When an m-Hf0.5Zr0.5O2 (100) slab in vacuum (P21/c, 6 cation layers) (alternately stacked Hf and Zr planes, NH replacing O at a coverage of 1 per 27 Å² cell on each face) is calculated with one-shot HSE06 on r2SCAN+rVV10 orbitals and geometries (remark: not checked against measurements; sensitive to the arrangement of H), the ionization energy shift with respect to the bare film (referenced to the bulk band edge, average of both faces) is -1.48 eV. When an unsupported ultrathin film of alpha-phase Al2O3 (corundum, R-3c) consisting of 8 cation layers parallel to (0001) (hkl in the 4.8 × 4.8 × 13.0 Å cell setting, 1 HF/20 Å² adsorbed on each face) is calculated with one-shot HSE06 on r2SCAN+rVV10 orbitals and geometries (remark: not checked against measurements; sensitive to the arrangement of H), the ionization energy shift with respect to the bare film (referenced to the bulk band edge, average of both faces) is 2.98 eV. We ran one-shot HSE06 on r2SCAN+rVV10 orbitals and geometries on a free-standing (110) slab of tetragonal (P42/nmc) ZrO2 with 6 cation layers (hkl in the 3.6 × 3.6 × 5.2 Å cell setting, 2 HCl/26 Å² adsorbed on each face) (remark: not checked against measurements; it may have no barrier to the lower form; sensitive to the arrangement of H; only metastable) and found that its ionization energy shift with respect to the bare film (referenced to the bulk band edge, average of both faces) is 0.87 eV. When a free-standing (-101) film of 8 cation layers cut from monoclinic (P21/c) HfO2 (with 5 H2O taken up on each face per 35 Å² cell) is calculated with one-shot HSE06 on r2SCAN+rVV10 orbitals and geometries (remark: not checked against measurements; some molecules are loosely bound and turn easily; sensitive to the arrangement of H), the ionization energy shift with respect to the bare film (referenced to the bulk band edge, average of both faces) is -1.03 eV.